First-principles data

MoB2O6 (#13) / r2SCAN+U+rVV10 / average volume per atom: 11 Å^3/atom
Ti3VRe2O (Fd-3m), (110) surface / DFT-r2SCAN / surface formation energy: 2.6 J m⁻²
Sc2In(AsO4)3 (#74) / DFT-r2SCAN / formation energy: -2.2 eV per atom
AgNb2O6 (#14) / DFT-HSE06 / calculated direct gap Eg^dir: 2.13 eV
(CO2)(TeF6) (#2), (01-1) face / r2SCAN+rVV10 / surface formation energy: 0.1 J m⁻²
Y12AuTa3O28 (#3) / r2SCANh / calculated electronic band gap Eg with SOC included: 2.65 eV / D_calc: 6.46 g/cm3 / E_compound − E_competing phases: 19 meV atom⁻¹
ScGa3Al2 (P-3m1) / DFT-r2SCAN / formation energy: -0.3 eV per atom
Ti2AlB6 (001) (#12), slab: large / the study of adsorption in BEEF-vdW (on RPBE's structures) / Bayesian error estimate σ for the adsorption energy of chlorine (BEEF-vdW): 0.17 eV / BEEF-vdW ensemble spread in ΔE_ads(OH): 0.23 eV / BEEF-vdW ensemble spread of the difference between the Cl* and OH* binding energies: 0.11 eV
CaYPS (#59) / DFT-r2SCAN / D_calc: 3.44 g/cm3 / E_compound − E_competing phases: 54 meV atom⁻¹ / E_coh: 5.25 eV per atom
GdAg14Cd6InSn6Te14Se14 (#5) / r2SCAN+rVV10 / formation energy: -0.3 eV per atom
AgInSn2Se2S4 (I41/amd), (110) surface / DFT-r2SCAN / surface formation energy: 0.3 J m⁻²
Tl2Ba2Te3 (#199) / r2SCAN+rVV10 / D_calc: 6.39 g/cm3 / E_compound − E_competing phases: 91 meV atom⁻¹ / E_coh: 3.65 eV per atom
Zn7BeTeSe7 (#160) / DFT-r2SCAN / D_calc: 5.24 g/cm3 / E_compound − E_competing phases: 36 meV atom⁻¹ / E_coh: 2.92 eV per atom
thorium tritelluride (001) (#11) / r2SCAN+rVV10 / ionization potential (IP): 5.8 eV
La2MgTeSe3 (Pnma) / DFT-r2SCAN / D_calc: 4.75 g/cm3 / E_compound − E_competing phases: 87 meV atom⁻¹ / E_coh: 4.68 eV per atom
aluminium telluride (11-29) (#169) / r2SCAN+rVV10 / surface formation energy: 0.5 J m⁻²
Cs3CaH5 (120) (#71) / r2SCAN+rVV10 / surface formation energy: 0.3 J m⁻²
RbInW2O8 (#13) / r2SCAN+rVV10 / D_calc: 6.98 g/cm3 / E_compound − E_competing phases: 19 meV atom⁻¹ / E_coh: 5.88 eV per atom
Th2Zn17-type Y2Fe17 / DFT-r2SCAN / minimum site-exchange energy of two unlike atoms: 2.42 eV
Cs3Hf12N16 (#166) / r2SCAN+rVV10 / Wulff-averaged surface energy: 0.88 J m⁻² / fraction of the Wulff shape covered by the predominant {hkl} family: 57 % / Wulff shape flatness: 3.87 / elongation of the Wulff polyhedron: 1 / sphericity of the Wulff shape: 0.68 / E_form (5 nm NP): -1.599 eV per atom
Cs7K2Ag3As2I6 (R-3m) / r2SCAN+rVV10 / magnetization M: 0.0 μ_B/atom
MgReN2 (P63/mmc), (20-21) surface / DFT-r2SCAN / surface formation energy: 0.7 J m⁻²
V15OsB16 (#115) / DFT-r2SCAN / modulus of elasticity in shear: 238 GPa / E: 562 GPa
Ir2Si3 (P63/mmc) / DFT-r2SCAN / D_calc: 10.24 g/cm3 / E_compound − E_competing phases: 111 meV atom⁻¹ / E_coh: 6.22 eV per atom / total density of states (TDOS) at EF: 0.29 per eV per atom
Co7Te3O20 (#10) / r2SCAN+U / total density of states (TDOS) at EF: 0.037 per eV per atom
Ca8Sn (#139) / DFT-r2SCAN / modulus of elasticity in shear: 13 GPa / E: 32 GPa
TlBa2ReO6 (#148) / DFT-r2SCAN / elongation of the Wulff polyhedron: 1 / Wulff shape flatness: 1.01 / fraction of the Wulff shape covered by the predominant {hkl} family: 43 % / Wulff-averaged surface energy: 0.37 J m⁻² / E_form (5 nm NP): -2.192 eV per atom / sphericity of the Wulff shape: 0.93
Ca6MgCu22 (#107), interstitial H (H_i) / DFT-r2SCAN (remark: in a cell of 29 atoms) / binding energy of a single interstitial H atom: 0.84 eV / volume occupied by a single inserted H atom: -3.0 Å^3
Mg2MnN2 (#73), neutral vacant Mg site (Va_Mg), Mg-rich limit / r2SCAN+rVV10 / E_form: 3.1 eV
RbZnHTe (#11) / DFT-r2SCAN / calculated direct gap Eg^dir: 2.38 eV
Na4CuCl5 (#11) / r2SCANh / calculated Eg: 4.5 eV
Ge2Ir4O3 (#2), without spin polarization / DFT-r2SCAN / formation energy: -0.8 eV per atom